Calculated properties

Compound  Space group  Theory  Cell volume per atom [Å³/atom]
InAlGaBP₄  Pm  DFT (LDA)  18.4